First-principles data

[r²SCAN on r²SCAN+rVV10 geometries] bare Ge(100), with buckled dimers (p(2×2)), surface Ge atom (bonded to H and 3 Ge; 0.4 Å below the adsorbate-free surface's top heavy atom) beside reacted HBr (split into Br (on Ge) and H (on Ge)), coverage 0.78 per nm² (remark: other products may be lower): atoms-in-molecules (AIM) charge on Ge in the ground state = 0.33 e, Bader charge on core-ionised Ge, counting the hole's positive charge = 0.02 e